Ga interface diffusion at the Ru(0001) ∥ TiN(111) CSL interface (Ti termination), 16:13 surface unit cells, twist angle 13.9°, in-plane strain in TiN of 0.3% and 0.3% by DFT-r2SCAN (remark: this method missed its lab check; an idealized interface) -> energy difference between substitutional Ga and the most stable state of Ga there 0.00 eV, energy of the Ga–vacancy pair on the Ru lattice sites above the Ga ground-state configuration there 1.47 eV
Ga diffusion along the coincidence-site-lattice interface between Cu(111) and N-terminated WC-structured TaN(0001), 4:3 surface unit cells, twist angle 30°, in-plane strain in TaN of -0.6% and -0.6% by DFT-r2SCAN (remark: this method missed its lab check; an idealized interface) -> energy difference between substitutional Ga and the most stable state of Ga there 0.00 eV, energy of the Ga–vacancy pair on the Cu lattice sites above the Ga ground-state configuration there 0.26 eV